Simulation summary

Formula  Symmetry  Case  Functional  Remark  Result
monoclinic O2Zr  -  zirconium-site palladium, charge +1, spin 1/2, about C1 symmetry, nucleus: O with 3 Zr at 2.05 to 2.21 Å, 2.76 Å from the atom with the most spin  PBEsol on HSE06 geometries  a lower, rearranged state exists; the sign means little, as η is near 1  electric quadrupole interaction constant eQV_zz/h of O-17 1.10 MHz
α-Al2O3  R-3c  Zr on Al's site next to interstitial H, charge +1, spin 1/2, about C1 symmetry, nucleus: O with 4 Al at 1.88 to 2.00 Å and 1 H at 2.12 Å, 2.12 Å from the atom with the most spin  r2SCAN on HSE06 geometries  this charge is never the stable one  electric quadrupole interaction constant eQV_zz/h of O-17 2.13 MHz; N↑ − N↓ in the atom's Voronoi cell 0.034 electrons
anatase (O2Ti)  -  titanium-site cobalt, charge +2, spin 3/2, about C1 symmetry, nucleus: O with 1 Co at 1.78 Å and 2 Ti at 2.20 to 2.38 Å, 1.78 Å from the atom with the most spin  r2SCAN on HSE06 geometries  a lower, rearranged state exists  electric quadrupole interaction constant eQV_zz/h of O-17 -7.41 MHz; N↑ − N↓ in the atom's Voronoi cell 0.763 electrons
m-HfO2  -  hafnium-site lutetium paired with hafnium-site indium, charge -1, spin 1/2, about C1 symmetry, nucleus: O with 1 Hf at 2.10 Å, 1 Lu at 2.23 Å and 1 In at 2.28 Å, with the most spin  r2SCAN on HSE06 geometries  this charge is never the stable one  electric quadrupole interaction constant eQV_zz/h of O-17 -12.6 MHz; N↑ − N↓ in the atom's Voronoi cell 0.717 electrons
ordered Hf0.5Zr0.5O2  Pc, #7  hafnium-site tantalum paired with hafnium-site lanthanum, polar orthorhombic phase, Hf and Zr in alternate (001) planes, charge -1, spin 1/2, about C1 symmetry, nucleus: O with 1 Ta at 1.97 Å, 1 Zr at 2.08 Å and 1 La at 2.40 Å, 1.97 Å from the atom with the most spin  r2SCAN on HSE06 geometries  -  electric quadrupole interaction constant eQV_zz/h of O-17 2.23 MHz; N↑ − N↓ in the atom's Voronoi cell 0.046 electrons
β-Ga2O3  C2/m  Be on Ga's site next to a vacancy of O, charge 0, spin 1/2, on the Ga site with 4 O at a mean 1.84 Å and the O site with 3 Ga at a mean 1.91 Å, about Cs symmetry, nucleus: O with 4 Ga at 1.87 to 2.11 Å, 2.01 Å from the atom with the most spin, mean of 2 alike  r2SCAN on HSE06 geometries  this charge is never the stable one  electric quadrupole interaction constant eQV_zz/h of O-17 -2.08 MHz; N↑ − N↓ in the atom's Voronoi cell 0.040 electrons